Formula & Symmetry & System & Method & Remark & Result \\
\hline
Ta2Si & P-3m1 & - & MS-PBEl & - & density of electronic states g(E) within roughly 0.4 eV on either side of the Fermi level 0.443 states/eV per atom \\
Y5Ta2O12 & C2/m & - & DFT (PBEsol) & doubtful: a missing or small moment may come from starting with too little spin, or none & density of electronic states g(E) within roughly 0.4 eV on either side of the Fermi level 0.064 states/eV per atom \\
Ru4Ni3PdP4 & P-43m & - & DFT (r2SCAN) & doubtful & density of electronic states g(E) within roughly 0.4 eV on either side of the Fermi level 0.509 states/eV per atom \\
P4Se3O4 & Amm2 & - & WC & - & density of electronic states g(E) within roughly 0.4 eV on either side of the Fermi level 0.350 states/eV per atom \\
1T-PdSe2 & P-3m1 & - & DFT (r2SCAN) & - & density of electronic states g(E) within roughly 0.4 eV on either side of the Fermi level 0.372 states/eV per atom \\
NaLaVO4 & P4/nmm & - & DFT (PBEsol) & not the ground state & density of electronic states g(E) within roughly 0.4 eV on either side of the Fermi level 0.460 states/eV per atom; spin polarisation in the vicinity of the Fermi level 67.49 %; max. atomic spin moment m_s 0.561 μB \\
Ti6Hf2NbIn3 & Cmmm & - & HISS & - & density of electronic states g(E) within roughly 0.4 eV on either side of the Fermi level 0.596 states/eV per atom; E_mix (ref. Ti2NbIn and Ti2HfIn, both P4/mmm) 14.04 meV per atom \\
CrHfAs2 & P-3m1 & +1% biaxial strain in the (0001) plane & DFT-LDA & - & density of electronic states g(E) within roughly 0.4 eV on either side of the Fermi level 0.561 states/eV per atom; max. atomic spin moment m_s 2.641 μB \\
Ba3Pd3Zn3GaSi2 & Cm & - & vdW-DF-cx & - & density of electronic states g(E) within roughly 0.4 eV on either side of the Fermi level 0.583 states/eV per atom \\
Cu6TeSe6 & R-3m & - & DFT (r2SCAN) & - & density of electronic states g(E) within roughly 0.4 eV on either side of the Fermi level 0.425 states/eV per atom \\
HfTiAuCu & P4mm & - & BEEF-vdW & - & density of electronic states g(E) within roughly 0.4 eV on either side of the Fermi level 0.573 states/eV per atom \\
Fe4RuIrAl6 & I4/mmm & - & PBEsol+SOC & - & density of electronic states g(E) within roughly 0.4 eV on either side of the Fermi level 0.877 states/eV per atom; max. atomic spin moment m_s 0.793 μB; largest absolute orbital contribution to an atom's magnetic moment 0.047 μB \\
YLu5Al2O2 & I4/mmm & - & DFT (PBEsol) & - & density of electronic states g(E) within roughly 0.4 eV on either side of the Fermi level 0.579 states/eV per atom; G_Hill 56.19 GPa; Young's modulus (Voigt–Reuss–Hill average) 141.2 GPa; highest phonon frequency at q = 0 for the cell used in the calculation 446.0 cm-1; E_mix (ref. Y3AlO and Lu3AlO, both Pm-3m) -0.134 meV per atom; VRH Poisson's ratio 0.256 \\
CsRb3H4Po4 & Imm2 & - & r2SCAN+SOC & - & density of electronic states g(E) within roughly 0.4 eV on either side of the Fermi level 0.289 states/eV per atom \\
Ta5NbSi2 & P-4m2 & - & DFT (r2SCAN) & - & density of electronic states g(E) within roughly 0.4 eV on either side of the Fermi level 0.892 states/eV per atom; highest phonon frequency at q = 0 for the cell used in the calculation 267.9 cm-1 \\
La2CdO2 & Fmmm & - & DFT (r2SCAN) & - & density of electronic states g(E) within roughly 0.4 eV on either side of the Fermi level 0.527 states/eV per atom \\
Ca4YScSe6 & C2/m & - & HSEsol & - & density of electronic states g(E) within roughly 0.4 eV on either side of the Fermi level 0.289 states/eV per atom; E_mix (ref. Ca2ScSe3 and Ca2YSe3, both Immm) 1.161 meV per atom \\
Ag3Mg2BiO6 & C2/m & in the Na3Mg2BiO6 lattice & DFT (r2SCAN) & - & density of electronic states g(E) within roughly 0.4 eV on either side of the Fermi level 0.172 states/eV per atom \\
Co6Zn3Si2Ge & Cmmm & - & OFR2 & - & density of electronic states g(E) within roughly 0.4 eV on either side of the Fermi level 0.553 states/eV per atom \\
Ru4Zr3Ge & Im-3m & - & DFT (PBEsol) & - & density of electronic states g(E) within roughly 0.4 eV on either side of the Fermi level 0.231 states/eV per atom; G_Hill 90.95 GPa; Young's modulus (Voigt–Reuss–Hill average) 238.3 GPa; highest phonon frequency at q = 0 for the cell used in the calculation 256.8 cm-1; E_mix (ref. RuGe and RuZr, both Pm-3m) -54.72 meV per atom; VRH Poisson's ratio 0.310 \\
V5NbC2N4 & Amm2 & - & AM05 & - & density of electronic states g(E) within roughly 0.4 eV on either side of the Fermi level 0.355 states/eV per atom \\
D022 TaAl3 & I4/mmm & - & PBEsol+SOC & - & density of electronic states g(E) within roughly 0.4 eV on either side of the Fermi level 0.190 states/eV per atom \\
PdCd3 & Fmmm & - & DFT (PBEsol) & - & density of electronic states g(E) within roughly 0.4 eV on either side of the Fermi level 0.292 states/eV per atom; highest phonon frequency at q = 0 for the cell used in the calculation 176.0 cm-1 \\
TiV2Co6Sn3 & Immm & under 8 GPa pressure & DFT (PBEsol) & - & density of electronic states g(E) within roughly 0.4 eV on either side of the Fermi level 0.966 states/eV per atom; spin polarisation in the vicinity of the Fermi level 7.94 %; max. atomic spin moment m_s 1.004 μB \\
LaZrBi & P4/nmm & - & hybrid DFT (HSE06) & - & density of electronic states g(E) within roughly 0.4 eV on either side of the Fermi level 0.720 states/eV per atom \\
YAl3Hf2N4 & Cm & - & BEEF-vdW & - & density of electronic states g(E) within roughly 0.4 eV on either side of the Fermi level 0.317 states/eV per atom; E_mix (ref. Al2HfN2 and Y2HfN2, both R-3m) 57.27 meV per atom \\
CdCoCu4O6 & Pmm2 & - & DFT (r2SCAN) & not the ground state; doubtful & density of electronic states g(E) within roughly 0.4 eV on either side of the Fermi level 0.287 states/eV per atom; spin polarisation in the vicinity of the Fermi level -2.74 %; max. atomic spin moment m_s 2.594 μB \\
L10 PtPd & P4/mmm & in the MnPd lattice & DFT (PBEsol) & - & density of electronic states g(E) within roughly 0.4 eV on either side of the Fermi level 1.115 states/eV per atom; highest phonon frequency at q = 0 for the cell used in the calculation 219.4 cm-1 \\
LaCuAl2Ga & Fmm2 & - & DFT (r2SCAN) & - & density of electronic states g(E) within roughly 0.4 eV on either side of the Fermi level 0.299 states/eV per atom; highest phonon frequency at q = 0 for the cell used in the calculation 312.0 cm-1; E_mix (ref. LaCuGa3 and LaCuAl3, both I4mm) -47.70 meV per atom \\
Fe2AlSi & Fm-3m & - & TM & - & density of electronic states g(E) within roughly 0.4 eV on either side of the Fermi level 0.821 states/eV per atom \\
TaNbCo4Al6 & I4/mmm & +0.5% equibiaxial strain in (100) & DFT (PBEsol) & - & density of electronic states g(E) within roughly 0.4 eV on either side of the Fermi level 0.526 states/eV per atom; strain energy per atom 0.610 meV per atom; average in-plane normal stress (+ tensile, − compressive) 1.502 GPa \\
V4Pd & Fmmm & - & DFT (PBEsol) & - & density of electronic states g(E) within roughly 0.4 eV on either side of the Fermi level 1.300 states/eV per atom \\